HSE06-D3(BJ)//r2SCAN+rVV10 run on amorphous Si₃N₄ surface terminated with 4.3 NH₂ and 4.3 NH per nm², etch step (*N)2SiF2 + HF(g) → (*N)SiF3 + *NH (HF breaking the Si-N back bond; once the site has reacted with 1 HF), Si site with initial bond lengths Si-F 1.59, 1.60 Å and Si-N 1.72, 1.73 Å, breaking the 1.72 Å bond, 1.16 nm² cell (remark: its edge-sharing tetrahedra may be unusually reactive; one patch of a glass that a learned potential made; one site of one small amorphous model; the surface is metastable, as it has a lower form) finished: calculated thin-slab band gap including surface states with the products adsorbed = 4.62 eV
DD-r2SCAN run on β-Ga₂O₃, Zn–H defect pair (Zn_Ga–Hᵢ), Ga site with 4 O ligands, mean bond length 1.84 Å, net spin moment 1 μB when the charge is +1 and 0 μB when it is 0 (remark: such values missed their lab check) finished: vertical emission energy for recombination of a conduction band electron with the defect in charge state +1 = 2.69 eV, vertical photoionisation energy for electron release from charge state 0 = 5.31 eV
LAK on r2SCAN geometries run on non-crystalline In–Ga–Zn oxide with [In]:[Ga]:[Zn] = 2:3:1, Zn atom (neighbours O at 1.96, 1.99, 2.04 and 2.18 Å; nearest metal Ga at 2.85 Å; 5.02 Å from the defect) at an O vacancy (charge +1; the missing O was bonded to 1 In and 2 Ga; nearest metals In at 1.4 Å, Ga at 2.0 Å, Ga at 2.4 Å, In at 3.3 Å and Zn at 3.5 Å) (remark: not checked against measurements; a learned potential made the glass; the isotropic part lacks core polarization; this form is never the stable one in HSE06) finished: isotropic ⁶⁷Zn hyperfine coupling constant = 6.1 MHz, smallest-magnitude ⁶⁷Zn A-tensor principal component = 5.7 MHz, principal ⁶⁷Zn HFCC (middle in magnitude) = 5.8 MHz, ⁶⁷Zn hyperfine principal value (largest in magnitude) = 6.9 MHz
r2SCAN+rVV10 run on NH₂-terminated α-cristobalite SiO₂(101) (4.9 NH₂/nm²), gain peak (mostly the free N-H stretch of weakly hydrogen-bonded NH2 bonded to Hf and Si) in the infrared difference spectrum (after less before, reacting groups only, field normal to the surface, 20 cm-1 line width) of the step N-H* + HfCl4 → N-HfCl3* + HCl, 1.6 nm² supercell (remark: such values missed their lab check in r2SCAN+rVV10; one of several forms of this termination; the product may have lower forms) finished: harmonic wavenumber = 3520 1/cm
ωB97X-D3(BJ) run on gaseous Zn(CH3N(CH3)NH)Cl finished: dipole moment = 2.17 D
rev-vdW-DF2 run on decomposition of surface-bound MoOF₄ to surface-bound MoOF₃ and F on Mo(110) with 10.7 coadsorbed H atoms per nm², 1.12 nm² surface supercell (remark: this method missed its lab check on clean surfaces' barriers; the saddle is mainly another motion than the bond's breaking) finished: activation energy (Ea) relative to the adsorbed reactant state = 0.42 eV, transition-state energy relative to the gas-phase reactant = -2.54 eV, coverage-induced shift of the transition-state energy from its clean-surface value, both relative to the gas phase = 0.89 eV
rev-vdW-DF2 run on P adlayer on the Al-terminated Ni₂Al₃(10-11) surface, 1.21 nm² surface supercell (remark: not checked against measurements) finished: ΔEf per adsorbate at 10.8 nm^-2 vs. PH₃(g) and H₂(g), mean = -0.80 eV, ΔEf per adsorbate at 12.4 nm^-2 vs. PH₃(g) and H₂(g), mean = -0.68 eV, ΔEf per adsorbate at 13.2 nm^-2 vs. PH₃(g) and H₂(g), mean = -0.63 eV
HSE06-D3(BJ)//r2SCAN+rVV10 run on (2×1)-reconstructed Si₀.₅Ge₀.₅(100) surface with each dimer atom terminated by one hydrogen atom, etch step (*Ge)(*Si)(*SiH)GeH + H2O(g) → (*Ge)(*SiH)GeH(OH) + *SiH (H2O breaking the Ge-Si back bond), Ge bound before reaction to one H (1.54 Å), two Si (2.40 and 2.46 Å) and another Ge (2.44 Å), of which the 2.40 Å bond breaks, 1.22 nm² in-plane cell (remark: its k-points omit Γ, so the gap may be too wide; one random arrangement of the alloy) finished: calculated gap between the highest occupied and lowest unoccupied levels of the thin slab before reaction, including surface states = 2.07 eV, slab valence band maximum (VBM) including surface states, relative to vacuum, before reaction = -5.26 eV, LUMO level of the slab before the etch step (E_vac = 0) = -3.19 eV, calculated transition-state bandgap of the thin slab with surface states = 1.78 eV, calculated thin-slab band gap including surface states with the products adsorbed = 2.16 eV
r2SCAN+rVV10//rev-vdW-DF2 run on CH₂C(CH)CH₂* → CH₂CCH* + CH₂* on Hf/N-terminated HfN(100) (remark: the same calculation in rev-vdW-DF2 missed its lab check) finished: activation energy (Ea) relative to the adsorbed reactant state = 1.72 eV
r2SCAN+rVV10 run on zinc-blende ZnS(110), with one H2S for each top Zn, a third of them split into SH and H, band of the rock of SH2 bonded to Zn (mixed with the wag of SH2 bonded to Zn; the higher in wavenumber of 2 such; one mode per cell) at the reacting site after the step S-H* + HfCl4 → S-HfCl3* + HCl, 1.2 nm² cell (remark: the product may have lower forms) finished: relative contribution of the named vibration to the band = 53 %
DD-RSH-CAM run on CdMg₃Te₄ in P-43m, no. 215, B substitutional on Te (B_Te), chemically ordered alloy finished: distance between B and its nearest neighbor Te in the +2 charge state = 2.27 angstrom, displacement of B from the lattice site in charge state +2 = 2.11 angstrom, distance between B and its nearest neighbor Cd in the 0 charge state = 2.43 angstrom, displacement of B from the lattice site in charge state 0 = 0.04 angstrom, distance between B and its nearest neighbor Cd in the -1 charge state = 2.27 angstrom, displacement of B from the lattice site in charge state -1 = 0.08 angstrom
r2SCAN+rVV10//rev-vdW-DF2 run on reaction Ni(Me-amd)2* → Ni(CH3NC(CH3)NCH2)(Me-amd)* + H* on Al/Ni-terminated NiAl(110) precovered with 2.4 Me-amd per nm², 1.64 nm² cell, Me-amd: N,N'-dimethylacetamidinate (remark: the same calculation in rev-vdW-DF2 missed its lab check on clean surfaces' barriers; any barrier to entering the layer is left out) finished: transition-state energy relative to the gas-phase reactant = -0.89 eV
PBE0-D3(BJ)/SMD//B3LYP-D4 with no outer waters run on aqueous complexation reaction [Fe(C₃H₄N₂)(H₂O)₅]2+ + C₃H₄N₂ = [Fe(C₃H₄N₂)₂(H₂O)₄]2+ + H₂O, ligand, in any protonation state: pyrazole (remark: the same calculation in ωB97M-V/SMD missed its lab check; the method's mean absolute error on like measurements is 10.0 log units) finished: log10 of the association constant at 25 °C = 0.2
rev-vdW-DF2 run on surface reaction RhO(CH₂CHCHCH₂)_ads → RhO_ads + CH₂CHCHCH₂_ads over Rh(100) (remark: this method puts whole depositions too far uphill) finished: ΔrE for separately adsorbed species = -0.02 eV
B3LYP-D4/C-PCM with no outer waters run on uncharged aqueous species [Co(C₇H₃NO₄)(H₂O)₃], distorted octahedral, quartet, ligand bound by 2 carboxyl O and 1 ring N; ligand, in any protonation state: dipicolinate finished: highest normal-mode frequency (harmonic) = 3833 1/cm
DFT (PBEsol) run on wurtzite ZnO with Na on 8.33% of the cation sites and Sc on 8.33% of the cation sites, stress-free, one quasi-random Zn40Na4Sc4O48 cell (remark: not checked against measurements) finished: longitudinal wave velocity along the c axis at constant electric displacement = 5.92 km s⁻¹
r2SCAN+rVV10 run on a-SiC:H (42 at.% H, Si₄₀C₄₄H₆₀), reaction Si-H + CH3OH → Si-OCH3 + H2 of one molecule with one Si-H bond, at one 1.5 Å bond picked for a low transition state and for a low product, with the attacked Si bonded to 1 H and 3 C, and the leaving H to 1 Si, in the product (remark: the glass is a bond-switching model) finished: distance from the molecule-derived O to the attacked Si site = 1.66 angstrom
RPBE-D3(0) on r2SCAN+rVV10 geometries run on single Si atom on free-standing 1L h-BN with a four-atom vacancy of one N plus its three first neighbours, at its landing site (remark: bonds of the sheet break open) finished: size of the largest atomic magnetic moment antiparallel to the main moment, integrated over its PAW sphere = 0.52 μB, maximum atomic magnetic moment, absolute value integrated over the PAW sphere = 0.53 μB
r2SCAN ΔSCF run on amorphous HfO2 between Ti3AlC(001) electrodes, Al atom (bonded to 8 Ti at 2.69 to 3.12 Å, 1 Hf at 2.79 Å and 1 La at 3.18 Å; bonded to the added La; in the electrode's outer plane) at La on Hf's site (2.7 Å into the amorphous HfO2 from the electrode's outer plane) in a stack (remark: atoms' shifts narrowly missed their lab check; one small model of the interface; the stack's own moments are left out; the frozen core made Al's shifts 12% off in test molecules) finished: Al 2p XPS peak shift on the binding-energy scale, measured from the mean position inside the defect-free electrode = -0.59 eV
r2SCAN meta-GGA run on diamond (Fd-3m) with Sb on 3.12% of the C sites (5.5×10²¹ cm⁻³), periodic array of neutral dopants, at the undoped r2SCAN lattice (remark: the same calculation in HSE06 missed its lab check) finished: change in the electron optical mass on including SOC (rigid bands of the undoped host filled with as many electrons) = 0.0 %
HSE06-D3(BJ)//r2SCAN+rVV10 run on surface-fluorinated monoclinic ZrO₂(-111) (F coverage: 18.0 atoms/nm²), reaction Zr* + 4 F* + HCOOH(g) → Zr vacancy + ZrF3(HCOO)(g) + HF(g) at a top Zr atom (originally bonded to 6 F; already out on the surface, 6.4 Å from its lattice site), reconstructed surface, 1.33 nm² cell (remark: r2SCAN+rVV10 missed its lab check on which materials etch; the surface has many rebuilt forms, and lower ones may exist; the surface is metastable, as it has a lower form) finished: overall reaction energy, normalized per atom removed = 2.69 eV
r2SCAN+rVV10//rev-vdW-DF2 run on reaction Al(CH₃)₃Cl* → Al(CH₃)₂Cl* + CH₃* on Al-terminated D0₂₃-ZrAl₃(110) (remark: this method puts whole depositions too far uphill) finished: ΔrE for separately adsorbed species = -0.75 eV
r2SCAN meta-GGA run on amorphous gallium zinc oxide (1:2 Ga:Zn) with one O replaced by N, charge 0, with N bonded to Zn at 1.87 Å, Ga at 1.90 Å, Zn at 2.02 Å, Zn at 2.05 Å (remark: a learned potential made the glass) finished: net charge on that N (Bader partitioning) = -1.29 e
r2SCAN+rVV10//rev-vdW-DF2 run on *CH₃CH₂OH → *CH₃CHOH + *H on CH₂CHCH₂*-precovered Ru(0001), 2.9 CH₂CHCH₂* nm⁻², 1.02 nm² surface supercell (remark: the same calculation in rev-vdW-DF2 missed its lab check on clean surfaces' barriers; it binds differently on the clean surface) finished: coverage-induced shift of the transition-state energy from its clean-surface value, both relative to the gas phase = 0.45 eV